Calculated properties

Pd3Ag2Au3 (space group Immm)
functional: r2SCAN
DOS at the Fermi level: 0.22 per eV per atom

V2NiRh (space group P4/mmm)
functional: r2SCAN
DOS at the Fermi level: 0.90 per eV per atom

Hf2ZrNi4Ge4 (space group Immm)
functional: r2SCAN
DOS at the Fermi level: 0.27 per eV per atom

VNi2B4 (space group Immm)
functional: r2SCAN
DOS at the Fermi level: 0.50 per eV per atom